tetragonal Fe2B(001)/tetragonal CaMoO4(001) junction | r²SCAN+rVV10 (remark: this method failed a lab check: work of separation) | work of interfacial separation: 1.23 J/m2
trigonal GeO2(10-10)/hexagonal AlN(11-20) junction | r²SCAN+rVV10 | work of interfacial separation: 3.31 J/m2 | shortest nearest-neighbour distance across the interface: 1.81 Å | potential step due to the interface dipole: 1.43 eV
P63/mmc Hf(10-10) on Pna21 CdP2(100), fit 2 | r²SCAN+rVV10 with HSE06 band edges (remark: this method failed a lab check: a barrier's change between two metals on one substrate) | n-type SBH: 0.767 eV | p-type SBH: 1.35 eV
chalcopyrite MgGeAs2(100)/cubic Rb2TeCl6(111) junction | r²SCAN+rVV10 | work of interfacial separation: 0.466 J/m2 | shortest nearest-neighbour distance across the interface: 2.28 Å | potential step due to the interface dipole: 0.233 eV
NaCl-type ThSe(100)/cubic YSb(100) junction, fit 2 | r²SCAN+rVV10 | work of interfacial separation: 1.72 J/m2 | shortest nearest-neighbour distance across the interface: 2.93 Å | ΔΦ (ThSe relative to YSb): -1.46 eV
C2/c Bi2Ti4O11(100) on F-43m GaP(100) | r²SCAN+rVV10 with HSE06 band edges | ΔEv (Bi2Ti4O11 relative to GaP): -2.67 eV | ΔEc (Bi2Ti4O11 relative to GaP): -1.33 eV
interface of GaSb with In0.6875Al0.3125As0.375Sb0.625 on a (001) GaSb substrate | HSE06 + spin-orbit coupling | ΔEc (In0.6875Al0.3125As0.375Sb0.625 relative to GaSb): -0.182 eV | ΔEv (GaSb relative to In0.6875Al0.3125As0.375Sb0.625): 0.193 eV | calculated Eg(GaSb): 0.589 eV | calculated Eg(In0.6875Al0.3125As0.375Sb0.625): 0.600 eV
tsumoite (BiTe) | r²SCAN+rVV10 | density: 7.96 g/cm3 | E_compound − E_competing phases: 4 meV/atom | cohesive energy (E_coh): 2.73 eV/atom | N(EF): 0.02 per eV per atom [measured: density 8.16 g/cm³ (tsumoite, hexagonal)]